HCl-induced splitting of In(OH)$_2$(H$_2$O)-OIn(OH)$_2$(H$_2$O) (In$_2$O$_3$ model cluster) at its In–O bond under aqueous conditions (reactants plus 3 explicit H2O, preformed etchant complex conc. 1 M, incoming group attaches to the metal first) was studied in LC-ωPBE-D3(BJ)/SMD//B3LYP-D4 (remark: this method missed its lab check; the change with temperature is unreliable; the metal has fewer neighbors than in many solids, so may react far more easily than its film; the metal may hold too few waters; ωB97M-V's barriers on metals are below measured ones; forms with a further bridge, which can be much lower, were left out), where its lg(k/s⁻¹) per bond from Eyring theory at 80 °C and c(preassociated etchant) = 1 mol/L equals 8.2. Within r2SCAN+rVV10, NH$_2$ on clean Ge(100)-p(2×2) with buckled dimers (0.78 intact molecules per nm²) is found to have a min. d(N–Ge), adsorbate N to surface Ge of 1.84 Å and a largest Δr(N–H) upon adsorption of -0.013 Å. one Ag atom on free-standing monolayer 1H-MoSe2 with O in place of one Se of the upper face (where it lands from above) was studied in r2SCAN+rVV10 (remark: this method missed its lab check), where its h above the central plane of the sheet equals 3.29 Å. the reaction Ir(CH2CHCHCH2)(Cp)* → Ir(Cp)* + CH2CHCHCH2* on Ir(111) was studied in harmonic transition-state theory on RPBE//rev-vdW-DF2 (remark: only an estimate, as no saddle converged; the reactant is unbound in this method, so this means little), where its log10(k$_f$/s⁻¹) at 200 °C equals 2.0, its log10(k$_f$/s⁻¹) at 300 °C equals 3.8 and its log10(k$_f$/s⁻¹) at 400 °C equals 5.1. The point defect $\mathrm{Au_{Ga}}$ in beta-Ga$_2$O$_3$ in #12 (octahedral Ga site, +2 charge state, free-carrier scattering neglected, defect concentration 1×10²⁰ cm⁻³) was studied in PBEsol (partly with r2SCAN force constants) + T-matrix and Boltzmann transport (remark: the same calculation in r2SCAN missed its lab check on dopants that give free carriers; the defect's scattering is probably a little low; the longest shear waves are probably too slow), where its average defect scattering rate of 1 THz phonons from the force-constant difference alone equals 0.35 ns⁻¹. gaseous PdI (name: palladium monoiodide) was studied in ωB97X-D3(BJ), where its d(Pd–I) equals 2.515 Å. The reaction Hf(NEtMe)4 → C12H31HfN4* + H* (by C-H scission, on the surface's metal atoms; Hf(NEtMe)4 = tetrakis(ethylmethylamido)hafnium) on Ru(0001) surface covered by a quarter monolayer of oxygen on hcp sites in a (2×2) pattern (in-plane cell area 1.01 nm²) was studied in r2SCAN+rVV10 (remark: not checked against measurements), where its annealed-surface reaction energy, separated reactants to adsorbed products equals -2.95 eV. An In atom (with a share of the trapped electrons; neighbours O at 2.32, 2.38 and 2.38 Å; nearest metal In at 3.21 Å; 2.25 Å from the defect) at an O vacancy holding one H (charge -1; as H on metal; the missing O was bonded to 2 In and 1 Ga; nearest metals Ga at 1.8 Å, In at 2.2 Å, In at 2.2 Å, Ga at 3.4 Å and In at 3.5 Å) in amorphous phase of In-Ga-Zn-O with 2:3:1 cation stoichiometry was studied in r2SCAN (remark: a learned potential made the glass; it may ionize in a larger cell; metals trap two of the electrons, and in HSE06 such forms are almost never as stable as charge +1; includes a lasting rearrangement of the glass), where its Δn$_s$ in the atomic sphere relative to the same atom without the defect equals 0.39.